DFT results

1. TiV5 in Cmmm, (100) surface, 8.6 Å film: TM average DOS within approximately ±0.2 eV of the Fermi level 1.606 states/eV per atom
2. TiNb₃(110) surface in Fm3̄m, 13.8 Å film: r²SCAN average DOS within approximately ±0.2 eV of the Fermi level 1.534 states/eV per atom
3. Hf₃IrAu₂Al₃(101̄0) surface in P6̄2m, 17.3 Å film: r²SCAN+SOC average DOS within approximately ±0.2 eV of the Fermi level 0.460 states/eV per atom
4. ScTi₃In₃(0001) surface in P6₃/m, 9.4 Å film: r²SCAN+SOC average DOS within approximately ±0.2 eV of the Fermi level 1.019 states/eV per atom
5. CaLaPt4In2 in P-6m2: HSE average DOS within approximately ±0.2 eV of the Fermi level 0.359 states/eV per atom
6. IrRh₃(110) surface in Pmmm, 6.6 Å film: HSEsol+SOC average DOS within approximately ±0.2 eV of the Fermi level 0.848 states/eV per atom
7. La₂PtSi₂(010) surface in C2/m, 8.6 Å film: HSE03 average DOS within approximately ±0.2 eV of the Fermi level 0.566 states/eV per atom
8. Rh₅Cu(101) surface in P4/mmm, 10.4 Å film: HSEsol average DOS within approximately ±0.2 eV of the Fermi level 0.882 states/eV per atom
9. Y₃Zn₂Si₄(110) surface in C2/m, 11.3 Å film: optB88-vdW average DOS within approximately ±0.2 eV of the Fermi level 0.445 states/eV per atom
10. SrZn₂Sn₂ in P2₁/m: r²SCAN average DOS within approximately ±0.2 eV of the Fermi level 0.196 states/eV per atom
11. Rh₂Pt₃ in I4/mmm: HISS average DOS within approximately ±0.2 eV of the Fermi level 1.152 states/eV per atom
12. ordered SnS₀.₅SeTe₀.₅(110) surface in Imm2, 16.3 Å film: HSE average DOS within approximately ±0.2 eV of the Fermi level 0.181 states/eV per atom
13. Ru₂NiAl₃(101) surface in P4/mmm, 8.4 Å film: HSE average DOS within approximately ±0.2 eV of the Fermi level 0.336 states/eV per atom
14. alpha-ZrSi in Pnma, (110) surface, 6.6 Å film: HSE average DOS within approximately ±0.2 eV of the Fermi level 0.284 states/eV per atom
15. HfAu₅ in Cmmm: DFT-LDA average DOS within approximately ±0.2 eV of the Fermi level 0.460 states/eV per atom
16. AgCuNiSn in R3̄m: r²SCAN average DOS within approximately ±0.2 eV of the Fermi level 0.406 states/eV per atom